Calculated properties

When NaInO (space group P4/mmm, no. 123) (+0.5% equibiaxial strain in (001)) is calculated with PBE, the calculated band gap is 0.00 eV. We ran PBE on Ta3WSi4 (space group Pmm2, no. 25) and found that its formation energy is -0.21 eV per atom. We ran HSE06 on a 2D sheet of SnS and found that its calculated smallest direct gap is 1.939 eV. We ran PBE on ScGaY2N4 (space group P3m1, no. 156) (P = 3 GPa) and found that its calculated smallest direct gap is 1.021 eV.